DFT results

With OFR2, we obtain for neutral Al on the Mo site in ordered W1.5Mo1.5Al in R32, No. 155 (32-atom supercell, referenced to the pure elements) (remark: doubtful: it includes the strain energy of another functional's geometry) an energy of formation of 1.02 eV.

With SevenNet-0 (machine-learned potential), we obtain for Nb at the Al position in CsCl-type rhodium aluminide (substituted fraction x = 1/16) a substitution energy E_sub of 1.78 eV.

With r2SCAN+SOC, we obtain for BaMgAg2In in I-4m2, No. 119 an electronic DOS in a window of about ±0.4 eV centered on the Fermi energy of 0.550 states/eV per atom.

With HSE06, we obtain for S at the Te position in PdTeI in P4_2/mmc, No. 131 (substituted fraction x = 1/8) (remark: doubtful: the cells may differ in a second way, such as a distortion that only some of them made, so their differences needn't come from the stated change) a substitution energy E_sub of 0.34 eV.

Calculations on Mg5Bi(10-10) in R32, No. 155 (9.6 Å thick layer) with TM yield an electronic DOS in a window of about ±0.2 eV centered on the Fermi energy of 0.507 states/eV per atom.

With HSE06, we obtain for Ti at the Ca position in Ca2RhIn3 in R-3m, No. 166 (substituted fraction x = 1/8) (remark: doubtful: it includes the strain energy of another functional's geometry) a substitution energy E_sub of 1.36 eV.

With HSE06, we obtain for a neutral Rh vacancy in CaRhN in P42/mmc (24-atom cell) an electronic DOS in a window of about ±0.4 eV centered on the Fermi energy of 0.337 states/eV per atom.

Calculations on I at the S position (next to 2 Pd and 1 S) in PtPdS4 in P2_1/c, No. 14 (12.5% I-doped) with HSE06 yield a calculated largest energy gap near the Fermi level of 0.549 eV and a calculated gap between the highest occupied and lowest unoccupied levels of 0.000 eV.

With LDA, we obtain for the (100) surface of MgZn2SSe2 in I-4m2 (7.9 Å film) an IP of 6.16 eV.

With HISS, we obtain for ordered Cd0.4Zn0.6S0.2Se0.8(100) in C2, No. 5 (13.7 Å thick layer) an IP of 6.37 eV.

With PBEsol, we obtain for a neutral W vacancy in WRuNi2 in P4/mmm (32-atom cell) an electronic DOS in a window of about ±0.4 eV centered on the Fermi energy of 0.888 states/eV per atom.

Calculations on the (001) surface of PuSb in Fm-3m (9.2 Å film) with PBEsol+SOC yield a surface energy of 0.78 J m⁻².

Calculations on CrSbSe in P213 with PBEsol yield a hole conductivity effective mass (directional harmonic mean) of 0.422 m_0, an isotropic shear modulus μ (Hill approximation) of 47.96 GPa, a Young's modulus (Voigt–Reuss–Hill average) of 121.3 GPa, an elastic stiffness coefficient c11 of 166.0 GPa, an elastic stiffness coefficient c12 of 45.82 GPa and an elastic stiffness coefficient c44 of 41.23 GPa.

Calculations on a neutral Mo-on-W antisite in a sheet of WMoSeTe3 (36-atom cell) with rMS-RPBEl yield a calculated largest energy gap near the Fermi level of 1.105 eV and a calculated gap between the highest occupied and lowest unoccupied levels of 1.105 eV.

Calculations on AlB2-type niobium diboride with LDA yield an electronic DOS in a window of about ±0.4 eV centered on the Fermi energy of 0.323 states/eV per atom.

With HSE06, we obtain for V substituting for Zr (site 1 of 2) in Zr2InAl in I-4m2 (1 in 18) an electronic DOS in a window of about ±0.4 eV centered on the Fermi energy of 0.380 states/eV per atom.

Calculations on a neutral Sc-on-Hf antisite in Sc2HfTaC4 in P2/m (32-atom cell, from the pure elements) with OFR2 (remark: doubtful: it includes the strain energy of another functional's geometry) yield an energy of formation of 1.50 eV.

With HSE03, we obtain for Fe2Co2Al7 in C2/m, No. 12 a magnetic moment per atom of 0.55 μB/atom.

With r2SCAN+SOC, we obtain for LiCu8 in C2/m, No. 12 an electronic DOS in a window of about ±0.4 eV centered on the Fermi energy of 0.283 states/eV per atom.

Calculations on Pt at the Au position in LaAuCu4 in F-43m, No. 216 (substituted fraction x = 1/4) with vdW-DF-C09 (remark: doubtful: it includes the strain energy of another functional's geometry) yield a substitution energy E_sub of -0.21 eV.

With TM, we obtain for a neutral Sn-on-Ta antisite in TaSnS2Se2 in P-3m1 (24-atom cell, from the pure elements) (remark: doubtful: it includes the strain energy of another functional's geometry) an energy of formation of 1.72 eV.

With r2SCAN, we obtain for Al at the Hg position in Cs2HgF5 in P4/mmm, No. 123 (substituted fraction x = 1/4) a lattice parameter along the a axis of 6.436 Å, a lattice parameter c of 4.404 Å, an average distance from the impurity site to the 6 nearest atoms of 1.827 Å and a relative variation of the volume per atom of -2.355 %.

With r2SCAN+rVV10, we obtain for a neutral Mn vacancy in VMnIr2 in P4/mmm (32-atom cell, from the pure elements) (remark: doubtful: it includes the strain energy of another functional's geometry) an energy of formation of 3.20 eV.

With rVV10, we obtain for a neutral Se interstitial in WMoSe3Te in Pmm2 (24-atom cell) (remark: doubtful: the cells may differ in a second way, such as a distortion that only some of them made, so their differences needn't come from the stated change) a calculated largest energy gap near the Fermi level of 0.374 eV and a calculated gap between the highest occupied and lowest unoccupied levels of 0.374 eV.